According to DFT-r2SCAN, Cu5Ti (space group Cmmm) has a Fermi-level DOS projected onto Ti 3d orbitals (per eV per Ti atom) of 2.35 and a Fermi-level DOS projected onto Cu 3d orbitals (per eV per Cu atom) of 0.18. At the DFT-r2SCAN level, Ti7Cr6 (space group C2/m) shows a Fermi-level DOS projected onto Ti 3d orbitals (per eV per Ti atom) of 0.85 and a Fermi-level DOS projected onto Cr 3d orbitals (per eV per Cr atom) of 0.54. At the DFT-r2SCAN level, Pd2ScY (space group P4/mmm) shows a Fermi-level DOS projected onto Y 4d orbitals (per eV per Y atom) of 0.59, a Fermi-level DOS projected onto Sc 3d orbitals (per eV per Sc atom) of 0.81 and a Fermi-level DOS projected onto Pd 4d orbitals (per eV per Pd atom) of 0.18. At the DFT-r2SCAN level, AgRhZn2 (space group P4/mmm) shows a Fermi-level DOS projected onto Rh 4d orbitals (per eV per Rh atom) of 0.32, a Fermi-level DOS projected onto Ag 4d orbitals (per eV per Ag atom) of 0.019 and a Fermi-level DOS projected onto Zn 3d orbitals (per eV per Zn atom) of 0.005. According to DFT-r2SCAN, manganese aluminum germanide (MnAlGe) (space group Amm2) has a Fermi-level DOS projected onto Mn 3d orbitals (per eV per Mn atom) of 0.30, a Fermi-level DOS projected onto Al 3p orbitals (per eV per Al atom) of 0.14, a Fermi-level DOS projected onto Ge 4s orbitals (per eV per Ge atom) of 0.051 and a Fermi-level DOS projected onto Ge 4p orbitals (per eV per Ge atom) of 0.23. According to DFT-r2SCAN, Hf2TiAl (space group P4/mmm) has a Fermi-level DOS projected onto Hf 5d orbitals (per eV per Hf atom) of 0.81, a Fermi-level DOS projected onto Ti 3d orbitals (per eV per Ti atom) of 1.06 and a Fermi-level DOS projected onto Al 3p orbitals (per eV per Al atom) of 0.20. At the DFT-r2SCAN level, Ca2Pt4Zn3Ga (space group P-4m2) shows a Fermi-level DOS projected onto Ca 3d orbitals (per eV per Ca atom) of 0.26, a Fermi-level DOS projected onto Pt 5d orbitals (per eV per Pt atom) of 0.17, a Fermi-level DOS projected onto Zn 3d orbitals (per eV per Zn atom) of 0.009, a Fermi-level DOS projected onto Ga 4s orbitals (per eV per Ga atom) of 0.070 and a Fermi-level DOS projected onto Ga 4p orbitals (per eV per Ga atom) of 0.57. At the DFT-r2SCAN level, ScZn2In (space group Ama2) shows a Fermi-level DOS projected onto Sc 3d orbitals (per eV per Sc atom) of 0.81, a Fermi-level DOS projected onto Zn 3d orbitals (per eV per Zn atom) of 0.008, a Fermi-level DOS projected onto In 5s orbitals (per eV per In atom) of 0.023 and a Fermi-level DOS projected onto In 5p orbitals (per eV per In atom) of 0.22. According to DFT-r2SCAN, Ni8Rh6Ta (space group P-1) has a Fermi-level DOS projected onto Ta 5d orbitals (per eV per Ta atom) of 0.29, a Fermi-level DOS projected onto Ni 3d orbitals (per eV per Ni atom) of 1.00 and a Fermi-level DOS projected onto Rh 4d orbitals (per eV per Rh atom) of 0.83. At the DFT-r2SCAN level, Mg2Pd2Zn (space group Immm) shows a Fermi-level DOS projected onto Pd 4d orbitals (per eV per Pd atom) of 0.10 and a Fermi-level DOS projected onto Zn 3d orbitals (per eV per Zn atom) of 0.007. According to DFT-r2SCAN, Ag4CuMg3 (space group I4/mmm) has a Fermi-level DOS projected onto Cu 3d orbitals (per eV per Cu atom) of 0.077 and a Fermi-level DOS projected onto Ag 4d orbitals (per eV per Ag atom) of 0.030. At the DFT-r2SCAN level, Fe2Ni5Ir2 (space group C2/m) shows a Fermi-level DOS projected onto Fe 3d orbitals (per eV per Fe atom) of 0.56, a Fermi-level DOS projected onto Ni 3d orbitals (per eV per Ni atom) of 0.94 and a Fermi-level DOS projected onto Ir 5d orbitals (per eV per Ir atom) of 0.71. At the DFT-r2SCAN level, Ta3V8Al (space group P3m1) shows a Fermi-level DOS projected onto Ta 5d orbitals (per eV per Ta atom) of 0.74, a Fermi-level DOS projected onto V 3d orbitals (per eV per V atom) of 1.08 and a Fermi-level DOS projected onto Al 3p orbitals (per eV per Al atom) of 0.18. At the DFT-r2SCAN level, AsORuSm (space group P4/nmm) shows a Fermi-level DOS projected onto Sm 5d orbitals (per eV per Sm atom) of 0.058, a Fermi-level DOS projected onto Ru 4d orbitals (per eV per Ru atom) of 0.68, a Fermi-level DOS projected onto As 4s orbitals (per eV per As atom) of 0.002, a Fermi-level DOS projected onto As 4p orbitals (per eV per As atom) of 0.11 and a Fermi-level DOS projected onto O 2p orbitals (per eV per O atom) of 0.014. At the DFT-r2SCAN level, Zr2Pd4Cu3 (space group C2/m) shows a Fermi-level DOS projected onto Zr 4d orbitals (per eV per Zr atom) of 0.86, a Fermi-level DOS projected onto Pd 4d orbitals (per eV per Pd atom) of 0.17 and a Fermi-level DOS projected onto Cu 3d orbitals (per eV per Cu atom) of 0.099. At the DFT-r2SCAN level, Ba3In2Ga4 (space group P3m1) shows a Fermi-level DOS projected onto Ba 5d orbitals (per eV per Ba atom) of 0.41, a Fermi-level DOS projected onto In 5s orbitals (per eV per In atom) of 0.010, a Fermi-level DOS projected onto In 5p orbitals (per eV per In atom) of 0.40, a Fermi-level DOS projected onto Ga 4s orbitals (per eV per Ga atom) of 0.011 and a Fermi-level DOS projected onto Ga 4p orbitals (per eV per Ga atom) of 0.33.